crystal, theory, remark, "work of separation, W_sep [J/m^2]"
Σ33 (441)[1-10] symmetric tilt grain boundary in rock-salt TiN, GGA-PBEsol, not checked against measurements, 3.96
fcc silver bicrystal with a Σ3 [1-10] asymmetric tilt boundary joining (771) and (113) planes, r²SCAN, not checked against measurements, 1.89
fcc Au Σ9 (771)/(-5-57) [1-10] asymmetric tilt GB, r²SCAN, not checked against measurements; a lower structure may exist; may depend on the cell's size, 1.61
Σ33 (714)[11-2] symmetric tilt grain boundary in CsCl-type IrAl, GGA-PBEsol, not checked against measurements, 3.42